Calculated properties

compound & space group & case & functional & remark & result \\
\hline
GeO$_{2}$ & - & (001) film, with a thickness of about 10 Å & r²SCAN & - & electron affinity 5.40 eV \\
CuErSi & P6$_{3}$/mmc & Er-site Lu, 1 out of 8 & PET-OMat-S (machine-learned potential) & - & substitution energy 0.06 eV \\
Cd$_{6}$STe$_{5}$ & C222 & - & GW (G₀W₀@r2SCAN) & - & theoretical widest gap near the Fermi level 1.299 eV; theoretical gap between filled and empty levels 1.299 eV \\
AlGa$_{7}$N$_{5}$As$_{3}$ & P1 & Ga-site Cd (site 7 of 7), 1 out of 14 & PBEsol & - & density of states within about 0.4 eV of the Fermi level 0.089 states/eV per atom \\
GaSb & R$\bar{3}$m & (10$\bar{1}$1) surface plane, 11.1-Å-thick slab & r2SCAN+SOC & doubtful: it includes the strain energy of another functional's geometry & surface energy 0.95 J/m² \\
HgCuSeBr & Pmma & Hg-site Ag (site 2 of 2), 1 out of 8 & HSE06 & doubtful: the run may have ended in a false, metastable or unconverged electronic or spin state & theoretical widest gap near the Fermi level 1.350 eV; theoretical gap between filled and empty levels 0.000 eV \\
Hf$_{4}$Si$_{3}$Ge & Pm$\bar{3}$m & - & r²SCAN & - & density 9.402 g/cm³; mean distance to the nearest neighbour 2.679 Å; lattice constant a 5.358 Å; mean distance from Si to its 6 nearest neighbours 2.679 Å; mean distance from Ge to its 6 nearest neighbours 2.679 Å \\
LaSnO & - & (100) film, about 10 Å thick (on the ordered crystal's own axes) & rev-vdW-DF2 & - & work function 2.83 eV \\
GaIn$_{8}$Pt$_{3}$ & Pm$\bar{3}$m & (111) surface plane, 3.7-Å-thick slab & PBEsol & doubtful & density of states within about 0.2 eV of the Fermi level 0.600 states/eV per atom \\
MoRu3Al2 & P4/mmm & Ge substituting for Al, 1 in 8 & r2SCAN+rVV10 & - & density of states within about 0.4 eV of the Fermi level 0.538 states/eV per atom \\
Al$_{3}$Sc$_{5}$ & C2/m & Al-site Zn (next to 12 Sc), 1 out of 12 & r²SCAN & - & substitution energy 0.60 eV \\
HfZrSnSe6 & R3 & sheet, 1 layer & HSE06+D3 & - & theoretical band gap 0.85 eV \\